{"compound": "monoclinic HfO2 (-111) twin boundary, Y on Hf site", "system": "Hf-site substitution at 1.0 Å from the boundary plane, charge -1, 1.32 nm² per solute atom", "method": "DFT (r2SCAN)", "remark": "not checked against measurements; no finite-size charge correction; the two grains differ in potential", "solute binding energy relative to a substitutional site in bulk HfO2, negative if bound [eV]": -0.70}